{"compound": "AlWO4", "space_group": "C2/m, #12", "system": "holes in the valence band", "method": "r2SCAN+U+SOC", "remark": "The holes are so heavy that they may hop rather than move in bands, which the calculation assumes", "Seebeck coefficient at 300 K (doping 1e+18 per cm³) [μV/K]": 816, "Seebeck coefficient at 300 K (doping 1e+19 per cm³) [μV/K]": 618, "Seebeck coefficient at 300 K (doping 1e+20 per cm³) [μV/K]": 419, "Seebeck coefficient at 300 K (doping 1e+21 per cm³) [μV/K]": 218}
{"compound": "MgCr2SnSe6", "space_group": "R3, #146", "method": "r2SCAN and HSE06", "largest longitudinal e [C/m²]": 0.34, "largest longitudinal d [pC/N]": 4.3, "largest shear d [pC/N]": 5.8, "size of hydrostatic d [pC/N]": 1.6, "largest longitudinal g [mV m/N]": 25.3, "largest thickness coupling k2 [%]": 0.6}
{"compound": "YAlGeO5", "space_group": "Pbam", "method": "r2SCAN", "strongest Raman line [cm-1]": 732, "strongest Raman line percent of area": 25, "strongest Raman line efficiency [×10⁻⁹ per cm per sr]": 54, "total Raman efficiency [×10⁻⁹ per cm per sr]": 220, "mean electronic permittivity": 3.65}
{"compound": "PbHfS3", "space_group": "Pnma", "method": "r2SCAN+rVV10", "remark": "without LO-TO splitting", "top optical phonon [cm⁻¹]": 339}